Compound & Space group & Method & Result \\
\hline
Li2MnP2O7 & P21/c & r2SCAN+U and HSE06 & largest ωLO among the polar modes 1225 cm-1 \\
Cr2O(PO4) & C2/c & r2SCAN+U & cv at 298 K 0.623 J/g·K \\
AgPtS2O8 & C2/m & r2SCAN and HSE06 & frequency of the strongest IR mode 846 cm-1; band strength A of the most intense IR absorption 3820 km/mol; summed IR intensity ΣI_IR 9229 km/mol; largest ωLO among the polar modes 1294 cm-1 \\
Eu2GeS4 & P21 & r2SCAN & net spin moment 2.0 μB/atom \\